1. I-42m NiSi3P4(102) on R3c BiAlO3(11-20): r²SCAN+rVV10 shortest interatomic distance across the interface 1.63 Å, interface dipole (ID) 0.980 eV
2. film of tetragonal Mn2Au (001) on tetragonal barium hydride bromide (001): r²SCAN+rVV10 shortest interatomic distance across the interface 2.80 Å, interface dipole (ID) 0.542 eV
3. film of cubic HfRu (110) on cubic aluminum antimonide (110): r²SCAN+rVV10 shortest interatomic distance across the interface 2.44 Å, interface dipole (ID) 0.201 eV
4. film of hexagonal dysprosium (10-10) on cubic barium telluride (100): r²SCAN+rVV10 shortest interatomic distance across the interface 3.09 Å, interface dipole (ID) 0.889 eV
5. film of hexagonal thallium (0001) on tetragonal lanthanum copper oxyselenide (100): r²SCAN+rVV10 shortest interatomic distance across the interface 2.73 Å, interface dipole (ID) 0.567 eV
6. film of tetragonal pentamolybdenum trisilicide (110) on tetragonal copper indium diselenide (110): r²SCAN+rVV10 shortest interatomic distance across the interface 2.29 Å, interface dipole (ID) 0.186 eV
7. film of tetragonal VNi3 (001) on tetragonal tantalum arsenide (001): r²SCAN+rVV10 shortest interatomic distance across the interface 2.60 Å, contact potential difference 0.332 eV
8. film of cubic platinum (100) on hexagonal silicon nitride (10-10), coincidence cell 3: r²SCAN+rVV10 shortest interatomic distance across the interface 2.04 Å, interface dipole (ID) -0.403 eV
9. film of cubic YbHg (110) on tetragonal copper zinc germanium sulfide (110), coincidence cell 2: r²SCAN+rVV10 shortest interatomic distance across the interface 2.58 Å, interface dipole (ID) -1.76 eV
10. film of rhombohedral SrSn2As2 (0001) on orthorhombic copper selenophosphate (010): r²SCAN+rVV10 shortest interatomic distance across the interface 2.69 Å, interface dipole (ID) -0.507 eV
11. film of tetragonal Ba3In2O6 (001) on cubic germanium (100): r²SCAN+rVV10 shortest interatomic distance across the interface 2.00 Å, interface dipole (ID) -2.88 eV
12. film of orthorhombic tantalum monoboride (010) on tetragonal barium titanate (100): r²SCAN+rVV10 shortest interatomic distance across the interface 2.03 Å, interface dipole (ID) 0.256 eV
13. film of tetragonal tantalum arsenide (001) on monoclinic zinc diarsenide (100): r²SCAN+rVV10 shortest interatomic distance across the interface 2.54 Å, interface dipole (ID) -0.168 eV
14. film of hexagonal tungsten carbide (10-10) on cubic zinc gallate (110): r²SCAN+rVV10 shortest interatomic distance across the interface 1.40 Å, interface dipole (ID) -0.0433 eV
15. P21/c MoO2(010) on P4/nmm LaSF(001): r²SCAN+rVV10 shortest interatomic distance across the interface 2.22 Å, interface dipole (ID) 1.26 eV
16. film of cubic V3Ge (110) on tetragonal AlInP2 (100) [zincblende (110)]: r²SCAN+rVV10 shortest interatomic distance across the interface 2.27 Å, interface dipole (ID) -0.892 eV
17. film of trigonal bismuth phosphate (10-10) on tetragonal yttrium orthovanadate (100): r²SCAN+rVV10 shortest interatomic distance across the interface 2.23 Å
18. film of cubic hafnium nitride (100) on tetragonal silver indium telluride (001): r²SCAN+rVV10 shortest interatomic distance across the interface 2.92 Å, interface dipole (ID) -3.53 eV
19. film of monoclinic CuAl (11-2) on tetragonal zirconia (100), coincidence cell 2: r²SCAN+rVV10 shortest interatomic distance across the interface 1.81 Å, interface dipole (ID) 2.25 eV
20. film of cubic TbMg (100) on tetragonal zinc thiogallate (100): r²SCAN+rVV10 shortest interatomic distance across the interface 2.52 Å, interface dipole (ID) -2.47 eV
21. P63/mmc Ti2AlN(0001) on Fd-3m C(111): r²SCAN+rVV10 shortest interatomic distance across the interface 2.09 Å
22. Fm-3m Al(100) on I-42m Cu2ZnSiTe4(001): r²SCAN+rVV10 shortest interatomic distance across the interface 2.45 Å, interface dipole (ID) 0.0456 eV
23. film of cubic aluminum (110) on orthorhombic strontium bismuth tantalate (100), coincidence cell 2: r²SCAN+rVV10 shortest interatomic distance across the interface 1.77 Å, interface dipole (ID) -1.10 eV
24. P63/mmc La(0001) on R-3 NiTiO3(0001): r²SCAN+rVV10 shortest interatomic distance across the interface 2.29 Å